Computed values

With PBEsol, we obtain for BaSr₃O₈ (Pmm2) an electron effective mass of 1.84 m_e. Calculations on a free-standing 2D crystal of MgI₂ (R-3m) (1 ML) with r2SCAN+rVV10 yield an electron effective mass of 0.39 m_e. With r2SCAN-L, we obtain for HgZn₂Te₃ (Cc) an electron effective mass of 0.06 m_e. Calculations on Cs2Rb2OBr2 (I4/mmm) with PBEsol yield an electron effective mass of 0.36 m_e. With HSE06, we obtain for K₅LiSb₂ (R-3m) an electron effective mass of 0.17 m_e. With HSE06, we obtain for NaLi2MoO3F3 (R3) an electron effective mass of 4.34 m_e. Calculations on CsKCd₂P₂ (C2/m) with AM05 yield an electron effective mass of 0.05 m_e. Calculations on RbNaCdTeSe (Ama2) with PBEsol yield an electron effective mass of 0.18 m_e. Calculations on InAl₄AsSbP₃ (Cm) with r2SCAN+D3(BJ) (remark: doubtful) yield an electron effective mass of 0.35 m_e. Calculations on LiLuSTe (P3m1) with TASK (remark: doubtful) yield an electron effective mass of 0.78 m_e. Calculations on MgHg2Te3 (Cc) with MS-B86bl yield an electron effective mass of 0.05 m_e. With r2SCAN, we obtain for MgLaCuP₂ (P3m1) an electron effective mass of 0.53 m_e. Calculations on MgS (Cm) with MS1 yield an electron effective mass of 0.29 m_e. Calculations on GaAlSb₂ (Pmn2₁) with MS1 yield an electron effective mass of 0.16 m_e. With rVV10, we obtain for AsSeCl (P3m1) an electron effective mass of 0.30 m_e. With r2SCAN, we obtain for LaScVAsO8 (I-4m2) an electron effective mass of 1.84 m_e. Calculations on ZnCd₄S₄Se (P1) with r2SCAN yield an electron effective mass of 0.15 m_e. Calculations on ZnGa₂SiAs₄ (I-42m) with HSE06 (remark: doubtful) yield an electron effective mass of 0.08 m_e. With rVV10, we obtain for W2Mo3S2Se8 (Cm) (remark: doubtful) an electron effective mass of 0.67 m_e. With r2SCAN, we obtain for Sc2Ag2HfZrS8 (C2/m) an electron effective mass of 0.36 m_e. Calculations on chalcopyrite ZnSiSb₂ with MS1 yield an electron effective mass of 0.16 m_e. With HSE06, we obtain for NaCd₂InS₄ (I-42m) an electron effective mass of 0.21 m_e. With r2SCAN, we obtain for LiSr₄B₃N₆ (Im-3m) an electron effective mass of 0.39 m_e. With rVV10, we obtain for a free-standing 2D crystal of CuAsO₂ (P-1) (3-layer slab) an electron effective mass of 1.04 m_e.